Calculated properties

HSE06+D3(BJ) run on Al2B4N3As3 [Amm2], with the lattice vectors of Ga2B4N3As3 finished: electron band mass = 0.46 m_0